DFT results

the aqueous conversion of [Zn(CH2N5)2(H2O)4] (octahedral, singlet, ligand bound by 2 ring N) to [Zn(CH2N5)2(H2O)2] (tetrahedral, singlet, ligand bound by 2 ring N) (balanced by liquid water; ligand, in any protonation state: 5-aminotetrazolate) was studied in ωB97M-V/SMD//B3LYP-D4 with no outer waters (remark: not checked against measurements), where its standard Gibbs free energy change at 25 °C equals -4.3 kJ mol⁻¹.